First-principles data

Task: estimate the hybrid DFT (HSE06) result for BeHgZn2S4 [I-42m] (remark: without LO-TO splitting).
Answer: top zone-centre optical mode 535 cm-1

Q: What does PET-MAD-S 1.6 (machine-learned potential) give for cubic PdAl2 [Fm-3m] (+4.5% shear strain between [110] and [001]) (remark: without LO-TO splitting)?
A: The top zone-centre optical mode is 276 cm-1.

Q: What does DFT (r2SCAN) give for SnSi5 [P2/m] (remark: without LO-TO splitting)?
A: The top zone-centre optical mode is 501 cm-1.

Task: estimate the hybrid DFT (HSE06) result for cubic InSnCu4 [F-43m] (remark: without LO-TO splitting).
Answer: top zone-centre optical mode 265 cm-1